{"formula": "Rh2Si", "sg": "#62", "case": "structure type Co2Si, lattice parameters b < a < c, [010] tensile test under uniaxial stress conditions", "xc": "DFT-r2SCAN", "remark": "not checked against measurements; in r2SCAN an instability sets in before the peak", "engineering strain at the peak of the tensile stress–strain curve [%]": 17.5}
{"formula": "hafnium diboride", "sg": "#191", "case": "structure type AlB2, tensile axis ∥ [2-1-10], other σij = 0", "xc": "DFT-PBEsol", "remark": "not checked against measurements; in r2SCAN an instability sets in before the peak", "engineering strain at the peak of the tensile stress–strain curve [%]": 27.5}
{"formula": "silicon", "sg": "#194", "case": "hexagonal-diamond structure, in tension along [10-10], other stresses relaxed", "xc": "RPBE", "remark": "not checked against measurements", "engineering strain at the peak of the tensile stress–strain curve [%]": 22.5}
{"formula": "TaN", "sg": "P-62m", "case": "ε-phase structure, in tension along [10-10], other stresses relaxed", "xc": "RPBE", "remark": "not checked against measurements", "engineering strain at the peak of the tensile stress–strain curve [%]": 20}
{"formula": "diplatinum silicide", "sg": "#139", "case": "[100] tensile deformation with full transverse and shear relaxation", "xc": "DFT-PBEsol", "remark": "not checked against measurements; the crystal gives way abruptly", "engineering strain at the peak of the tensile stress–strain curve [%]": 8.8}
{"formula": "scandium nitride", "sg": "#225", "case": "[110] tensile deformation with full transverse and shear relaxation", "xc": "RPBE", "remark": "not checked against measurements; in r2SCAN an instability sets in before the peak", "engineering strain at the peak of the tensile stress–strain curve [%]": 27.5}
{"formula": "Ni3Sn4", "sg": "C2/m", "case": "Ni3Sn4-type structure, axes b < c < a, β = 105°, in tension along [100], other stresses relaxed", "xc": "DFT-r2SCAN", "remark": "not checked against measurements", "engineering strain at the peak of the tensile stress–strain curve [%]": 13.1}
{"formula": "titanium disilicide", "sg": "#63", "case": "C49 structure with a < c < b, stretched along [001] under uniaxial stress", "xc": "DFT-PBEsol", "remark": "not checked against measurements; in r2SCAN an instability sets in before the peak", "engineering strain at the peak of the tensile stress–strain curve [%]": 17.5}
{"formula": "vanadium nitride", "sg": "#225", "case": "[110] tensile deformation with full transverse and shear relaxation", "xc": "RPBE", "remark": "not checked against measurements; in r2SCAN the structure is unstable, or nearly so, even before it's strained; earlier instabilities weren't tested", "engineering strain at the peak of the tensile stress–strain curve [%]": 37.5}
{"formula": "sodium chloride", "sg": "#225", "case": "[111] tensile deformation with full transverse and shear relaxation", "xc": "DFT-PBEsol", "remark": "not checked against measurements; in r2SCAN an instability sets in before the peak", "engineering strain at the peak of the tensile stress–strain curve [%]": 52.5}
{"formula": "potassium tantalate", "sg": "#221", "case": "cubic perovskite, uniaxial tensile stress along [100], all other stress components zero", "xc": "DFT-r2SCAN", "remark": "not checked against measurements; in r2SCAN an instability sets in before the peak", "engineering strain at the peak of the tensile stress–strain curve [%]": 22.5}
{"formula": "tungsten carbide", "sg": "#187", "case": "structure type WC, tensile axis ∥ [10-11], other σij = 0", "xc": "RPBE", "remark": "not checked against measurements", "engineering strain at the peak of the tensile stress–strain curve [%]": 12.5}
{"formula": "trinickel aluminide", "sg": "#221", "case": "Cu3Au-type (L1_2), tensile loading in the [110] direction, zero transverse and shear stresses", "xc": "RPBE", "remark": "not checked against measurements", "engineering strain at the peak of the tensile stress–strain curve [%]": 7.5}
{"formula": "vanadium aluminum carbide", "sg": "#194", "case": "MAX-phase structure under uniaxial tensile stress along [0001], lateral and shear stresses relaxed to zero", "xc": "RPBE", "remark": "not checked against measurements", "engineering strain at the peak of the tensile stress–strain curve [%]": 20}
{"formula": "silica", "sg": "#136", "case": "rutile-type structure, uniaxial tension along [110], other stresses relaxed", "xc": "DFT-r2SCAN", "remark": "not checked against measurements; in r2SCAN an instability sets in before the peak", "engineering strain at the peak of the tensile stress–strain curve [%]": 15}
{"formula": "cobalt aluminide", "sg": "#221", "case": "[110] tensile deformation with full transverse and shear relaxation", "xc": "DFT-PBEsol", "remark": "not checked against measurements; in r2SCAN an instability sets in before the peak", "engineering strain at the peak of the tensile stress–strain curve [%]": 25}
{"formula": "ZrO2", "sg": "Pca21", "case": "polar orthorhombic structure, axes b < c < a, in tension along [001], other stresses relaxed", "xc": "DFT-r2SCAN", "remark": "not checked against measurements; the functionals may not fail in the same way", "engineering strain at the peak of the tensile stress–strain curve [%]": 7.9}